Calculated properties

formula  symmetry  theory  remark  result
Zn$_2$SrF$_6$  C2/m  r2SCAN meta-GGA  -  gap slope with pressure 23.6 meV/GPa; calculated gap slope with log volume -1.49 eV; calculated least direct gap slope with log volume -1.87 eV; hydrostatic bulk modulus 63.2 GPa
rubidium barium orthophosphate (RbBaPO$_4$)  Pnma  r2SCAN meta-GGA  -  quadrupole coupling size (Ba) 42.3 MHz; highest NQR line (Ba) 22.1 MHz; field gradient Vzz (P) 0.24 ×10²¹ V/m²; field gradient's asymmetry (P) 0.49
MnP4O12  P21  r²SCAN+U shifted to the HSE06 gap  -  refractive index at 589 nm (along b) 1.72; refractive index at 589 nm (at 26° from a) 1.73; refractive index at 589 nm (at 38° from c) 1.87
NiCuSn4  P4/mmm  r2SCAN meta-GGA  -  elastic constant (C11) 113 GPa; elastic constant (C12) 78.9 GPa; elastic constant (C13) 56.6 GPa; elastic constant (C33) 132 GPa; elastic constant (C44) 17.7 GPa; elastic constant (C66) 38.0 GPa
Pr2MgPtO6  P21/c  r²SCAN shifted to the HSE06 gap  4f levels left out  onset of direct absorption at 1 per μm 4.17 eV; calculated onset above band gap 0.28 eV; onset of direct absorption at 10 per μm 4.48 eV; direct absorption at 589 nm 0.00 per μm; efficiency of an ideal solar cell 0.5 μm thick by direct absorption 0.0 %
La$_4$Se$_3$S  Cmmm  r²SCAN+rVV10  -  band centre from the Fermi level (filled shells, S 3p) -4.76 eV
YSrNaBr$_6$  P$\bar{3}$1c  r²SCAN+rVV10  -  formation energy -2.13 eV per atom
In$_5$ScY$_6$  Immm  r2SCAN meta-GGA  -  states at the Fermi level 0.61 per eV per atom